| Crystal | Method | Shortest nearest-neighbor distance across the interface [Å] | Interface dipole potential [eV] |
|---|---|---|---|
| I4/mmm TiAl3(101) on R-3m RbDyO2(10-14) | r²SCAN+rVV10 | 1.82 | 3.44 |